Computed values

compound; symmetry; theory; electronic DOS in a window of about ±0.2 eV centered on the Fermi energy [states/eV per atom]; spin polarization around the Fermi energy [%]; maximum spin magnetic moment on a single atom [μB]
rhombohedral Fe3Ga2; R-3m, No. 166; HSE12; 0.193; -13.38; 2.979